Computed values

crystal & symmetry & system & method & shortest P-N distance [Å] & distance of P from the nearest ideal Mo site (a vacated one) [Å] \\
\hline
molybdenum mononitride & Pnma & P at a vacancy trap on the Mo sublattice, P adjacent to 3 N & r2SCAN & 1.74 & 0.53 \\